Computed values

Sc$_2$TiAs$_3$ (I4/mmm)
functional: PET-OMat-S (machine-learned potential)
remark: without LO-TO splitting
top optical phonon: 263 cm⁻¹

Na$_3$Ca$_3$Sb$_2$Bi (P$\bar{6}$2m)
functional: PBEsol
remark: without LO-TO splitting
top optical phonon: 223 cm⁻¹

CuFe$_2$CoNi (P4mm)
functional: PET-OMat-S (machine-learned potential)
remark: without LO-TO splitting
top optical phonon: 290 cm⁻¹

Ag$_6$Bi$_2$SC$_4$O$_{16}$ (Fd$\bar{3}$)
functional: PBEsol
remark: without LO-TO splitting
top optical phonon: 1337 cm⁻¹

CuPt-ordered GaP$_{0.5}$As$_{0.5}$, at 1 GPa
functional: CHGNet 0.3.0 (machine-learned potential)
remark: without LO-TO splitting
top optical phonon: 255 cm⁻¹

Sr$_3$MnO (Pm$\bar{3}$m)
functional: PBEsol
remark: without LO-TO splitting
top optical phonon: 216 cm⁻¹

CoPdTi$_2$ (Pm)
functional: EAM (force field)
remark: doubtful: it relaxed to a cell whose proportions differ from the given one's by over 8%; without LO-TO splitting
top optical phonon: 282 cm⁻¹

Th$_2$FeSnN$_2$As$_2$ (P$\bar{4}$m2)
functional: MACE-MPA-0 (machine-learned potential)
remark: without LO-TO splitting
top optical phonon: 497 cm⁻¹

ordered MgS$_{0.25}$Te$_{0.75}$ (P3m1)
functional: GAM
remark: without LO-TO splitting
top optical phonon: 348 cm⁻¹

MoCr2AlC2 (P63/mmc)
functional: PET-OMat-S (machine-learned potential)
remark: without LO-TO splitting
top optical phonon: 633 cm⁻¹

C$_{12}$H$_{14}$Ru (P2$_1$2$_1$2$_1$), at 1.5 GPa
functional: HSE06+D3(BJ)
remark: without LO-TO splitting
top optical phonon: 3248 cm⁻¹

Sc$_2$HfO (P6$_3$/mmc)
functional: MACE-MPA-0 (machine-learned potential)
remark: without LO-TO splitting
top optical phonon: 357 cm⁻¹

H-type lanthanum disilicate, uniaxial [010] strain of -1.6%
functional: r2SCAN
remark: without LO-TO splitting
top optical phonon: 1035 cm⁻¹

AgAuCdSiSe$_4$ (I$\bar{4}$)
functional: optB88-vdW
remark: without LO-TO splitting
top optical phonon: 373 cm⁻¹

Y$_4$Hf$_3$ (I4/mmm)
functional: PET-OMat-S (machine-learned potential)
remark: without LO-TO splitting
top optical phonon: 118 cm⁻¹

RbNaPo (P4/nmm)
functional: PET-MAD-S 1.6 (machine-learned potential)
remark: without LO-TO splitting
top optical phonon: 175 cm⁻¹